the gas-phase reaction Al(CH3CH(CH2)CH3)2(EtCp) → Al(CH3CH(CH2)CH3)(EtCp) + CH3CH(CH2)CH3
functional: a collision-limit estimate on ωB97M(2)//PBE0-D3(BJ) with Lindemann falloff
remark: not checked against measurements
log10 of the upper-bound rate coefficient in s⁻¹ (300 °C, 100 Pa N2 buffer gas): -8.0

the gas-phase reaction Ru(CH3)Cp(CO)2 → Ru(CH3)Cp(CO) + CO
functional: a collision-limit estimate on CCSD(T)//PBE0-D3(BJ) with Lindemann falloff
remark: not checked against measurements
log10 of the upper-bound rate coefficient in s⁻¹ (300 °C, 100 Pa N2 buffer gas): -0.1